Simulation summary

Al(CH3)Br* → AlBr* + CH3* on Mo(321) by r2SCAN+rVV10//rev-vdW-DF2 (remark: this method puts whole depositions too far uphill) -> reaction energy E_rxn, non-interacting separate adsorbates -0.94 eV
the reaction cyclo[C(CHCH2)CH(O)CHCHCHCH]* → cyclo[C(CHCH)CH(O)CHCHCHCH]* + H* on Ru(10-15) by r2SCAN+rVV10//rev-vdW-DF2 (remark: not checked against measurements) -> reaction energy E_rxn, non-interacting separate adsorbates -0.19 eV
the reaction CHOH* → CH* + OH* on Al/Co-terminated CoAl(110) by RPBE//rev-vdW-DF2 (remark: not checked against measurements) -> reaction energy E_rxn, non-interacting separate adsorbates -1.05 eV
Au(111) with 7.7×10¹⁴ F/cm² on its terrace, etch step *AuF2 + *F → AuF3(g) (the Au is an adatom, and takes F from the terrace), lateral cell area of 1.16 nm² by RPBE//r2SCAN+rVV10 (remark: not checked against measurements) -> ΔE_rxn (to separated products) 0.26 eV, reaction energy to the adsorbed products, before desorption 0.05 eV, E_des of the gaseous product 0.22 eV, energy of reaction forming the adsorbed product, lowest-energy structure found -0.21 eV, energy to desorb the gaseous product from its lowest-energy adsorbed form found 0.48 eV
reaction Al(C2H5)3Cl* + ScCp2* → Sc(C2H5)Cp2* + Al(C2H5)2Cl* on Al/Sc-terminated Al3Sc(111) by RPBE//rev-vdW-DF2 (remark: this method puts whole depositions too far uphill) -> reaction energy E_rxn, non-interacting separate adsorbates -0.02 eV
borophosphosilicate glass with three B and two P to 14 Si (modelled as Si28B6P4O75), reaction B-O + NH3 → B-NH2 + H-O of one molecule with one B-O bond, at one 1.36 Å bond picked as typical, with the attacked B bonded to 3 O, and the leaving O to 1 B and 1 Si at an angle of 127° to the bond by rev-vdW-DF2 on r2SCAN+rVV10 geometries (remark: the same calculation in r2SCAN+rVV10 missed its lab check on reaction energies; the glass is a bond-switching model) -> ΔrE relative to the infinitely separated molecule and glass, negative if exoergic 0.01 eV
splitting of surface-bound Rh(C2H4)2(acac) into Rh(C2H4)2* and acac* at Rh(111), acac: acetylacetonate by rev-vdW-DF2 (remark: this method puts whole depositions too far uphill) -> reaction energy E_rxn, non-interacting separate adsorbates 0.00 eV
amorphous Al2O3 surface with an OH density of 7.2 nm⁻², reaction [C4H10N]* + MoO2Cl2 → Cl* + [C4H10N]MoO2Cl* at a full inhibitor layer of butylamine (bound by BuNH2 + OH* → C4H10N* + H2O; 3.6 per nm²), less one molecule per cell,, lateral cell area: 1.11 nm² by r2SCAN+rVV10 (remark: not checked against measurements; one patch of a glass that a learned potential made; other bonds change too; the slab has a lower form) -> reaction energy from the separated reactants to the adsorbed products -1.78 eV, energy of the separated products relative to the separated reactants 0.35 eV
the reaction cyclo[CH(SiH)CHCHCHCH]* → cyclo[CH(Si)CHCHCHCH]* + H* on Ni/Si-terminated NiSi(010) (axes b < a < c) by optB88-vdW//rev-vdW-DF2 (remark: not checked against measurements) -> reaction energy E_rxn, non-interacting separate adsorbates 0.42 eV
reaction Mo((CH3)3CN)2(NH)* → Mo((CH3)3CN)(NH)* + (CH3)3CN* on Mo/N-terminated β-Mo2N(001) by RPBE//rev-vdW-DF2 (remark: this method puts whole depositions too far uphill; the program warned about an electronic state) -> reaction energy E_rxn, non-interacting separate adsorbates 0.00 eV
β-phase Si3N4 (0001) facet with areal densities [Si-H] = 6.0 nm⁻² and [NH] = 6.0 nm⁻², reaction Si-H* + BuSH → Si-SBu* + H2 (BuSH = butanethiol), lateral cell area: 1.50 nm² by HSE06-D3(BJ)//r2SCAN+rVV10 (remark: not checked against measurements) -> reaction energy from the separated reactants to the adsorbed products -0.84 eV, energy of the separated products relative to the separated reactants -0.76 eV, by-product desorption energy 0.08 eV
surface reaction CH2CHCHCH2* + O* ⟶ CH2CHCCH2* + OH* on the Ir(211) slab by RPBE//rev-vdW-DF2 (remark: not checked against measurements) -> reaction energy E_rxn, non-interacting separate adsorbates 0.63 eV
reaction SiOC(CH3)(CHC(CH3)(O))* → acac* + Si* on Si-terminated IrSi(011) (axes b < a < c), acac: acetylacetonate by RPBE//rev-vdW-DF2 (remark: not checked against measurements) -> reaction energy E_rxn, non-interacting separate adsorbates 0.39 eV
reaction Mo(N(CH3)2)3* → Mo(N(CH3)2)2* + N(CH3)2* on Si-terminated tetragonal MoSi2(112) by r2SCAN+rVV10//rev-vdW-DF2 (remark: this method puts whole depositions too far uphill) -> reaction energy E_rxn, non-interacting separate adsorbates -1.06 eV
amorphous HfO2 surface with an OH density of 6.7 nm⁻², reaction O-H* + Hf(MeCp)2Me(OMe) → O-Hf(MeCp)2(OMe)* + CH4 (Hf(MeCp)2Me(OMe) = methoxo(methyl)bis(methylcyclopentadienyl)hafnium) at a full inhibitor layer of acetylacetone (enol) (bound by Hacac + OH* → C5H7O2* + H2O; 3.3 per nm²), lateral cell area: 1.19 nm² by r2SCAN+rVV10 (remark: not checked against measurements; a surface atom is drawn up, over an unknown barrier; one patch of a glass that a learned potential made; the separated products may be too high) -> energy of the separated products relative to the separated reactants 0.26 eV
otherwise H-covered Si(001)-2×1, with one Sn atom just under the site, reaction Cl* + H* → HCl(g) (recombinative desorption) at neighbouring atoms of two dimers in one row (Si-Cl and Si-H), 2.36 nm² cell by HSE06-D3(BJ)//r2SCAN+rVV10 (remark: not checked against measurements) -> reaction energy with products at infinite separation 3.14 eV, reaction energy to the adsorbed products, before desorption 2.83 eV, product desorption energy 0.30 eV
(101) face of α-cristobalite (SiO2) bearing 4.9 single silanols (≡Si–OH) per square nanometre, reaction O-SiH3* + H → O-SiH2* + H2 (hydrogen abstraction by a radical; following O-H* + SiH3(NiPr2) → O-SiH3* + HNiPr2; the grafted Si is bonded to one O of the surface), periodic cell with a 1.63 nm² cross section by r2SCAN+rVV10 (remark: not checked against measurements) -> energy of the separated products relative to the separated reactants -0.61 eV, energy change on going from infinitely separated reactants to surface-bound products, before any desorb -0.69 eV, gaseous product desorption energy 0.08 eV
loss of one H atom from adsorbed Ta(C2H5)I4 to the surface, forming Ta(C2H4)I4* and H*, on Al-terminated Al3Ta(110) by r2SCAN+rVV10//rev-vdW-DF2 (remark: this method puts whole depositions too far uphill) -> reaction energy E_rxn, non-interacting separate adsorbates 0.52 eV
Ta(110) with 4.9 Cl per nm² on its terrace, etch step *TaCl3 + *Cl → TaCl4(g) (the Ta is an adatom, and takes Cl from the terrace), 1.23 nm² cell by r2SCAN+rVV10 (remark: not checked against measurements) -> energy of reaction forming the adsorbed product, lowest-energy structure found 0.34 eV
hydrogen abstraction from CH3OH* by acac*, yielding CH3O* and Hacac*, on Pt(111), Hacac: acetylacetone (enol), acac: acetylacetonate by optB88-vdW//rev-vdW-DF2 (remark: not checked against measurements) -> reaction energy E_rxn, non-interacting separate adsorbates 0.26 eV
reaction TiHF3* + H* → TiF3* + H2* on Al-terminated γ-TiAl(110) by rev-vdW-DF2 (remark: this method puts whole depositions too far uphill) -> reaction energy E_rxn, non-interacting separate adsorbates 1.17 eV
bare Cu(100) surface, reaction HfCl4 → HfCl3* + Cl* at a full inhibitor layer of aniline (bound by aniline → C6H6N* + ½ H2; 3.9 per nm²), lateral cell area: 1.01 nm² by rev-vdW-DF2//r2SCAN+rVV10 (remark: not checked against measurements; the inhibitors move aside, over an unknown barrier) -> reaction energy from the separated reactants to the adsorbed products -0.38 eV
Si(100)-(2×1), with one Cl on each dimer atom, etch step (*Si)2SiCl2 → the surface without it + SiCl2(g) (SiCl2 leaving; once the site has reacted with 1 Cl2), 1.18 nm² cell by RPBE//r2SCAN+rVV10 (remark: not checked against measurements; includes the strain of a crowded layer) -> reaction energy to the adsorbed products, before desorption -0.09 eV
bare W(110), reaction BuCN → C5H8N* + H* (by C-H scission; BuCN = pentanenitrile), 1.13 nm² cell by RPBE//r2SCAN+rVV10 (remark: not checked against measurements) -> reaction energy from the separated reactants to the adsorbed products -2.04 eV